Calculations on a neutral Zr vacancy defect (VZr) (16-fold site) in ZrIrAs [Imm2] (simulation box of 24 atoms) with r2SCAN yield an average nearest-neighbor outward relaxation at the defect site of -0.026 Å and a largest displacement of a host atom of 0.111 Å.
With r2SCAN, we obtain for a neutral S vacancy defect (VS) (site 1 of 2) in Y<sub>8</sub>GeP<sub>3</sub>S<sub>4</sub> [R-3m] (simulation box of 32 atoms) an average nearest-neighbor outward relaxation at the defect site of 0.001 Å and a largest displacement of a host atom of 0.026 Å.
With r2SCAN, we obtain for neutral In on the Au site (InAu) (10-fold site) in Au<sub>4</sub>In<sub>2</sub>Sb [P2<sub>1</sub>/m] (simulation box of 28 atoms) an average nearest-neighbor outward relaxation at the defect site of 0.065 Å and a largest displacement of a host atom of 0.293 Å.
Calculations on a neutral N vacancy (site 3 of 8) in InGa5Al2N8 [P3m1] (48-atom cell) with r2SCAN yield an average nearest-neighbor outward relaxation at the defect site of -0.055 Å and a largest displacement of a host atom of 0.092 Å.
With r2SCAN, we obtain for neutral Co on the Ge site (CoGe) in Hf<sub>4</sub>Co<sub>7</sub>Ge<sub>3</sub>Si<sub>3</sub> [R3m] (simulation box of 34 atoms) (remark: doubtful) an average nearest-neighbor outward relaxation at the defect site of -0.020 Å and a largest displacement of a host atom of 0.155 Å.
With r2SCAN, we obtain for neutral Fe on the Rh site (FeRh) (next to 4 Fe and 8 Rh) in FeRh<sub>4</sub>Co [Pmmm] (simulation box of 48 atoms) an average nearest-neighbor outward relaxation at the defect site of -0.010 Å and a largest displacement of a host atom of 0.035 Å.
With r2SCAN, we obtain for a neutral In vacancy (10-fold site) in Sr2Ag3In6 [P31m] (33-atom cell) an average nearest-neighbor outward relaxation at the defect site of -0.101 Å and a largest displacement of a host atom of 0.350 Å.
With r2SCAN, we obtain for a neutral N vacancy defect (VN) (site 4 of 4) in Sc<sub>2</sub>InN<sub>3</sub> [Pmmm] (simulation box of 48 atoms) an average nearest-neighbor outward relaxation at the defect site of 0.096 Å and a largest displacement of a host atom of 0.103 Å.
With r2SCAN, we obtain for a neutral Sc vacancy defect (VSc) (next to 2 Ge, 3 S and 1 Sc) in Sc<sub>4</sub>GeS<sub>2</sub> [P2<sub>1</sub>/m] (simulation box of 28 atoms) an average nearest-neighbor outward relaxation at the defect site of 0.008 Å and a largest displacement of a host atom of 0.241 Å.
With r2SCAN, we obtain for a neutral Ga vacancy defect (VGa) in Zr<sub>2</sub>Ga [P6<sub>3</sub>/mmc] (simulation box of 36 atoms) an average nearest-neighbor outward relaxation at the defect site of -0.011 Å and a largest displacement of a host atom of 0.262 Å.
With r2SCAN, we obtain for neutral Al on the Cu site (AlCu) in CoCuAl<sub>2</sub> [Fm-3m] (simulation box of 32 atoms) an average nearest-neighbor outward relaxation at the defect site of 0.071 Å and a largest displacement of a host atom of 0.071 Å.
Calculations on a neutral P vacancy defect (VP) (6-fold site) in Cs<sub>3</sub>RbAu<sub>2</sub>P<sub>2</sub> [Pm] (simulation box of 32 atoms) with r2SCAN yield an average nearest-neighbor outward relaxation at the defect site of -0.126 Å and a largest displacement of a host atom of 0.363 Å.